Calculated properties

Q: What does r²SCAN give for a vacancy of Ti next to interstitial H in tetragonal SrTiO3 (I4/mcm) (charge -3, C1 but nearly Cs symmetry, atom: the defect's H, with 1 O as neighbours) (remark: the perfect host has unstable modes in r2SCAN)?
A: The largest principal self-force constant with all other atoms frozen is 45.6 eV/Å², the self-force constant along the middle principal axis with the rest of the lattice frozen is 1.47 eV/Å², the self-force constant along the softest principal axis with the rest of the lattice frozen is 1.44 eV/Å² and the EZP(H) − EZP(D) in the harmonic approximation is 84 meV.

Q: What does r²SCAN give for Si on Y's site next to interstitial H in cubic Y2O3 (Ia-3) (charge 0, C3 symmetry, atom: the defect's Si, with 1 H and 3 O as neighbours) (remark: the structure may be metastable in r2SCAN)?
A: The largest principal self-force constant with all other atoms frozen is 37.6 eV/Å², the self-force constant along the middle principal axis with the rest of the lattice frozen is 34.6 eV/Å² and the self-force constant along the softest principal axis with the rest of the lattice frozen is 34.5 eV/Å².

Q: What does r²SCAN give for the oxygen–germanium complex (O_i–Ge_Ga) in monoclinic Ga2O3 (charge +1, at a 6-fold site of Ga and a 3-fold site of O, C1 symmetry, atom: the defect's O, with 1 O and 1 Ge as neighbours)?
A: The largest principal self-force constant with all other atoms frozen is 38.6 eV/Å², the self-force constant along the middle principal axis with the rest of the lattice frozen is 16.5 eV/Å² and the self-force constant along the softest principal axis with the rest of the lattice frozen is 2.98 eV/Å².

Task: estimate the r²SCAN result for the phosphorus–phosphorus complex (P_Si–P_Ge) in zincblende Si0.5Ge0.5 (an ordered alloy, charge 0, C3v symmetry, atom: the defect's P nearest to Ge, with 3 Ge as neighbours).
Answer: largest principal self-force constant with all other atoms frozen 12.1 eV/Å², self-force constant along the middle principal axis with the rest of the lattice frozen 12.1 eV/Å² and self-force constant along the softest principal axis with the rest of the lattice frozen 4.81 eV/Å²

Q: What does r²SCAN give for the oxygen–titanium complex (O_i–Ti_In) in bixbyite In2O3 (charge +1, C1 symmetry, atom: the defect's O, with 1 O, 1 Ti and 1 In as neighbours)?
A: The largest principal self-force constant with all other atoms frozen is 28.4 eV/Å², the self-force constant along the middle principal axis with the rest of the lattice frozen is 14.2 eV/Å² and the self-force constant along the softest principal axis with the rest of the lattice frozen is 4.51 eV/Å².